At the rev-vdW-DF2 level, RhF* dissociation to Rh* and F* on Rh(111) at a preadsorbed Zn coverage of 11.9 nm⁻² (A = 1.01 nm²) (remark: this method missed its lab check on clean surfaces' barriers) shows an activation energy from the adsorbed reactant of 0.15 eV and a change in transition-state energy from the clean surface, with both energies relative to the gas of -2.02 eV.
According to RPBE//rev-vdW-DF2, the surface reaction CH2CCH* → CH2CC* + H* over θ-CuAl2(101) (Al/Cu termination) has an activation energy from the adsorbed reactant of 1.68 eV.
According to rev-vdW-DF2, the reaction Si3H8* → SiH3SiH2* + SiH3* on Si-terminated tetragonal MoSi2(112) precovered with 4.0 N(CH3)2 per nm² (A = 1.24 nm²) (remark: this method missed its lab check on clean surfaces' barriers; only an estimate, as no saddle converged) has an activation energy from the adsorbed reactant of 1.65 eV, a transition-state energy relative to the gas-phase reactant of 1.20 eV and a change in transition-state energy from the clean surface, with both energies relative to the gas of 1.22 eV.
According to RPBE//rev-vdW-DF2, the elementary step HCOOH* → CHOH* + O* on F-covered Mo(321) with 10.8 preadsorbed F atoms per nm² (A = 1.11 nm²) (remark: the reactant is unbound in this method, so this means little) has an activation energy from the adsorbed reactant of 0.57 eV.
At the rev-vdW-DF2 level, the reaction Al(CH3CH(CH2)CH3)(dmap)* → Al(dmap)* + CH3CH(CH2)CH3* on Al-terminated NiAl(100) (dmap: 1-dimethylamino-2-propoxide) (remark: this method missed its lab check; the saddle has no imaginary mode on a rigid slab) shows an activation energy from the adsorbed reactant of 0.56 eV.
According to optB88-vdW//rev-vdW-DF2, CH3CH(CH3)OH(ads) → CH3CH(CH3)O(ads) + H(ads) on Ru(0001) at a CH3 precoverage of 5.9 nm⁻² (A = 1.02 nm²) (remark: the same calculation in rev-vdW-DF2 missed its lab check on clean surfaces' barriers) has an activation energy from the adsorbed reactant of 0.57 eV and a change in transition-state energy from the clean surface, with both energies relative to the gas of -0.01 eV.
According to RPBE//rev-vdW-DF2, the reaction Ir(C2H4)2(acac)* → Ir(CH3C(O)CC(CH3)O)(C2H4)2* + H* on Ir(211) precovered with 4.4 Al per nm² (1.82 nm² cell, acac: acetylacetonate) (remark: an adsorbed state may be short-lived; the barrier may be far too high, as the path may not begin at the reactant's lowest pose) has an activation energy from the adsorbed reactant of 0.17 eV.
At the RPBE//rev-vdW-DF2 level, the reaction Ti(N(CH3)2)3(Cp)* → Ti(CH3NCH2)(N(CH3)2)2(Cp)* + H* on Si/Ti-terminated C54-TiSi2(131) (axes a < b < c) (remark: an adsorbate's ring lies on the surface, and has nearly left its metal; the barrier may be too low, as DFT didn't follow the whole path; the reactant is unbound in this method, so this means little) shows an activation energy from the adsorbed reactant of 1.23 eV.
According to rev-vdW-DF2, the reaction SiCl3N(C(CH3)(NCH3))(CH3)* → Me-amd* + SiCl3* on Co/Si-terminated CoSi2(110) (Me-amd: N,N'-dimethylacetamidinate) (remark: this method missed its lab check; a lower, chelated state may have been missed; the saddle is mainly another motion than the bond's breaking) has an activation energy from the adsorbed reactant of 0.62 eV.
At the optB88-vdW//rev-vdW-DF2 level, the reaction Al(CH3)F2* → AlF2* + CH3* on Al-terminated D0₂₃-ZrAl3(110) (remark: the same calculation in rev-vdW-DF2 missed its lab check; the top lies below the separated reactants or products) shows an activation energy from the adsorbed reactant of 0.47 eV and a transition-state energy relative to the gas-phase reactant of -1.54 eV.
According to RPBE//rev-vdW-DF2, Al(CH3)F* dissociation to Al(CH3)* + F* on the RuAl(110) surface exposing both Al and Ru (remark: the top lies below the separated reactants or products) has an activation energy from the adsorbed reactant of 0.42 eV.
According to r2SCAN+rVV10//rev-vdW-DF2, Al(N(CH3)2)Cl2* → AlCl2* + N(CH3)2* on the Al-terminated Ni2Al3(10-11) surface (remark: the same calculation in rev-vdW-DF2 missed its lab check) has an activation energy from the adsorbed reactant of 1.19 eV and a transition-state energy relative to the gas-phase reactant of -1.84 eV.
According to optB88-vdW//rev-vdW-DF2, the decomposition of SiFN(CH3)2* into SiN(CH3)2* and F* over Ni/Si-terminated NiSi(010) (lattice constants ordered b < a < c) (remark: the same calculation in rev-vdW-DF2 missed its lab check) has an activation energy from the adsorbed reactant of 0.92 eV.